First-principles data

H-Si(111) surface with each top Si atom singly terminated, etch step (*Si)3Si• + SF4(g) → (*Si)3SiF + SF3(g) (the dangling bond taking F from SF4), 1.15 nm² surface cell by HSE06-D3(BJ)//r²SCAN+rVV10 with a ωB97M-V cluster correction (remark: not checked against measurements; a structure isn't fully relaxed; its electronic state is in doubt) => desorption energy of the gaseous product 0.23 eV
NH2/NH-terminated β-Si3N4(0001) (6.0 NH2 nm⁻², 6.0 NH nm⁻²), band of the symmetric N-H stretch of NH2 bonded to Mo (one mode per cell) at the reacting site after the step N-MoF5* + NH3 → N-MoF4(NH2)* + HF (earlier: MoF6 binds at N-H and loses F as HF; one surface proton had also moved), cell area 1.5 nm² by DFT (PBEsol) (remark: such values missed their lab check in r2SCAN+rVV10; the product may have lower forms) => harmonic wavenumber 3412 cm-1
[Ga(C2H8N2)(H2O)4]³⁺ dissolved in water, octahedral, singlet, ligand bound by 2 amine N; ligand, in any protonation state: ethylenediamine by B3LYP-D4/C-PCM with no outer waters => highest harmonic wavenumber 3788 cm-1
bare (100) face of TiN, MoOCl4 adsorbed on a full inhibitor layer of ethanol (bound by EtOH → C2H5O* + ½ H2; 6.7 per nm²), less one molecule per cell,, 1.78 nm² supercell by transition-state theory on r²SCAN+rVV10 (remark: not checked against measurements; with estimated vibrations) => Arrhenius activation energy of molecular desorption (400 °C) 3.12 eV, log10 of the prefactor of molecular desorption in s⁻¹ (400 °C) 18.9, log10 of the rate constant of molecular desorption in s⁻¹ (250 °C) -11.2, log10 of the rate constant of molecular desorption in s⁻¹ (400 °C) -4.4, log10 of the rate constant of molecular desorption in s⁻¹ (550 °C) -0.2
the aqueous cleavage of the B-O bond of [BF3-OH]⁻ by HF with H3O⁺, 3 further explicit waters, etchant at 1 mol/L, its parts already together, direct path with no adduct by r²SCAN-D4/SMD//B3LYP-D4 (remark: this method missed its lab check; the change with temperature is unreliable) => log10 of the Eyring rate per bond in s⁻¹ (80 °C, 1 mol/L of preassociated etchant) 0.3
Ti2N [P42/mnm], Co on Ti's site, rich limits set by the pure elements or spontaneous vacancies, ignoring other compounds by RPBE on r²SCAN geometries (remark: not checked against measurements) => solution energy (Ti-rich, Co from bulk Co) 2.32 eV, solution energy (N-rich, Co from bulk Co) 0.54 eV
gas-phase reaction Al(C2H5)3 → Al(C2H5) + CH3CH2CH2CH3 by PBE0-D3(BJ) (remark: not checked against measurements) => reaction enthalpy at 298 K 122.7 kJ/mol, reaction entropy at 298 K and 1 bar 151 J/(mol K)
an adlayer of atomic Al on Mo(111), 1.2 nm² cell by rev-vdW-DF2 (remark: not checked against measurements; lies above a mixture of thinner and denser layers in rev-vdW-DF2) => mean formation energy per adsorbate (2.5 per nm², against Al(s)) -1.36 eV
Ni(CH2CHCH2)2* dissociation to Ni(CH2CHCH2)(CH2CHCH)* + H* on Ni-terminated δ-Ni2Si(100) (cell axes ordered b < a < c) by RPBE//rev-vdW-DF2 (remark: this method puts whole depositions too far uphill) => reaction energy (each species adsorbed separately) 0.15 eV
cubic Sc2O3 [Ia-3], N–H complex (N_O–H_i), charge 0, C1 symmetry, atom: the defect's H, with 1 N and 3 Sc as neighbours by r2SCAN meta-GGA => on-site force constant (stiffest axis, with all other atoms held) 38.2 eV/Å², on-site force constant (middle axis, with all other atoms held) 3.11 eV/Å², on-site force constant (softest axis, with all other atoms held) 1.63 eV/Å², harmonic zero-point energy with H less that with D 85 meV
clean tungsten (110) surface, reaction [C6H13S]* + HfCp(NMe2)3 → NMe2* + [C6H13S]Hf(C5H5)(NMe2)2 (HfCp(NMe2)3 = (cyclopentadienyl)tris(dimethylamido)hafnium) at a full inhibitor layer of hexanethiol (bound by HexSH → C6H13S* + ½ H2; 6.1 per nm²), 1.48 nm² supercell by rev-vdW-DF2//r²SCAN+rVV10 (remark: not checked against measurements; from a constrained structure, not a true saddle) => transition-state energy (relative to the separated reactants) 14.29 eV, activation barrier (from the adsorbed state) 14.63 eV
α-quartz SiO2 [P3_221], As–C complex (As_Si–C_O), defect charge 0, C1 point symmetry by r2SCAN meta-GGA => bond length C-O (at the defect) 1.360 Å, net spin moment 1 μB
gaseous SiH2Br2 by PBE0-D3(BJ) => Si-Br distance 2.21 Å, Si-H distance 1.48 Å
O_i defect in amorphous In-Ga-Zn oxide, cation ratio In:Ga:Zn = 1:1:4, at a site where it rests at charge 0 as a peroxide ion, with O bonded to Ga at 1.87 Å, Zn at 2.01 Å, and O bonded to In at 2.10 Å, Ga at 2.16 Å by HSE06 (relaxed in HSE06) (remark: a learned potential made the glass; not checked against measurements, and a related check on crystals missed; the RPA puts such levels lower in energy; one site in one model; includes a lasting rearrangement of the glass) => transition level below conduction band (0/-2) 1.62 eV
atomic Si adlayer on Ru(10-15), surface cell area 1.35 nm² by optB88-vdW//rev-vdW-DF2 => mean formation energy per adsorbate (0.7 per nm², against SiH4(g) and H2(g)) -2.13 eV, mean formation energy per adsorbate (3.0 per nm², against SiH4(g) and H2(g)) -1.97 eV, mean formation energy per adsorbate (5.9 per nm², against SiH4(g) and H2(g)) -1.80 eV, mean formation energy per adsorbate (7.4 per nm², against SiH4(g) and H2(g)) -1.68 eV, mean formation energy per adsorbate (8.9 per nm², against SiH4(g) and H2(g)) -1.55 eV, mean formation energy per adsorbate (11.8 per nm², against SiH4(g) and H2(g)) -1.33 eV
monoclinic HfO2 [P21/c], interstitial F next to interstitial H, charge +1, spin 1/2, about C1 symmetry, nucleus: O with 1 F at 2.12 Å, 3 Hf at 2.17 to 2.22 Å and 1 O at 2.23 Å, with the most spin by HSE06 hybrid DFT => net p spin on the atom (in its PAW sphere) 0.611 electrons
an isolated pair of neutral P atoms, lowest electronic state found, head-on collision, by centre-of-mass energy by scalar-relativistic CCSD(T) (remark: not checked against measurements) => distance of closest approach (at 1000 eV) 0.4172 Å, distance of closest approach (at 3000 eV) 0.2512 Å
amorphous Al2O3 surface at a coverage of 7.2 OH per nm², surface Al atom (bonded to 4 O, and to F of the adsorbate; 1.1 Å below the adsorbate-free surface's top heavy atom) beside reacted HF (split into F (on Al) and H (on O)), adsorbate coverage of 0.90 per nm² by HSE06 ΔSCF on r²SCAN+rVV10 geometries (remark: its lab check passed, but had no case like this; one small patch, and a learned potential made the glass; the surface is metastable, as it has a lower form; other products may be lower) => core-level Al 2p3/2 binding-energy shift (relative to the substrate's own line) 0.83 eV
bare Ag(111) substrate, ordered monolayer of the carboxylic acid C13H26O2 (R-COOH → RCOO* + ½ H2, R = dodecyl) by r²SCAN+rVV10 on rev-vdW-DF2 geometries (remark: this kind of calculation missed its lab check) => packing density with the lowest energy per molecule (out of 3.97, 4.63 and 5.56) 5.56 molecules/nm²
gaseous Ni(CO)2(N2), name: dicarbonyl(dinitrogen)nickel by ωB97M-V//ωB97X-D3(BJ) => C 2p share of the extra electron's orbital in the relaxed anion 46 %, N 2p share of the extra electron's orbital in the relaxed anion 23 %, O 2p share of the extra electron's orbital in the relaxed anion 16 %, share of the extra electron's orbital in the relaxed anion that lies outside the free atoms' occupied shells 15 %, root-mean-square radius of the extra electron's orbital in the relaxed anion 2.4 Å
loss of one H atom from adsorbed CH3NH2 to the Ir(111) surface, leaving CH3NH* and H* by harmonic transition-state theory on r²SCAN+rVV10//rev-vdW-DF2 (remark: the same calculation in rev-vdW-DF2 missed its lab check on barriers) => log10 of the forward rate constant in s⁻¹ (200 °C) 1.5, log10 of the forward rate constant in s⁻¹ (300 °C) 3.5, log10 of the forward rate constant in s⁻¹ (400 °C) 4.9, log10 of the backward rate constant in s⁻¹ (300 °C, per site at unit coverages) 4.7, log10 of the reaction probability per collision from the gas (300 °C) 0.0
gas-phase reaction HfCl4(OMe2) → HfCl4 + Me2O by a collision-limit estimate on ωB97M(2)//PBE0-D3(BJ) (remark: not checked against measurements) => log10 of an upper bound on the high-pressure rate constant in s⁻¹ (200 °C) 9.2, log10 of an upper bound on the high-pressure rate constant in s⁻¹ (300 °C) 10.7, log10 of an upper bound on the high-pressure rate constant in s⁻¹ (400 °C) 11.7
amorphous Ti37Al27C36, without spin by RPBE on rescaled r²SCAN cells (remark: not checked against measurements; a learned potential made the glass) => density 3.79 g/cm³
the aqueous oxidation of the Ge-Si bond of Ge(SiH3)2F-SiH3 (a cluster model of SiGe) by HO2⁻, 3 further explicit waters, etchant at 1 mol/L, an alternative to the lowest path found, multistep oxidation by PBE0-D3(BJ)/SMD//B3LYP-D4 (remark: this method missed its lab check; rough, as a constrained structure stands in for a saddle; ωB97M-V's barriers for Ge and SiGe are far above those from measured etch rates) => Gibbs energy barrier at 25 °C (largest rise from the reactants or any minimum reached first) 32.0 kJ/mol